{"compound": "2H-carborundum", "space_group": "P6₃mc, #186", "system": "(101̄0) facet, H-terminated 13.4 Å slab", "method": "PBEsol", "electron affinity [eV]": 2.42}
{"compound": "Nb₂TiZrHf₂N₆", "space_group": "C2, #5", "method": "PBE", "remark": "doubtful: it includes the strain energy of another functional's geometry", "mixing energy relative to HfTiNbN₃ and HfZrNbN₃ in the Imm2 structure [meV/atom]": 2.939}
{"compound": "alpha-stannous oxide", "system": "nanosheet, layer count 1", "method": "PBE+D3(BJ)", "cleaving energy [J m-2]": 0.55}
{"compound": "Na3As-type trilithium phosphide", "system": "(101̄0) facet, slab thickness = 14.6 Å", "method": "PBE", "remark": "doubtful: it includes the strain energy of another functional's geometry", "surface energy [J m-2]": 1.43}